Computed values

| Formula | Case | Theory | Remark | Spectral width of the emission at T = 0 K (h⁺ capture, initial q = 0) [eV] |
|---|---|---|---|---|
| m-hafnium(IV) oxide | Nb_{Hf} center, total magnetic moment 0 μB for q = +1 and 1 μB for q = 0 | HSE06 | the host also self-traps holes; such values missed their lab check | 0.56 |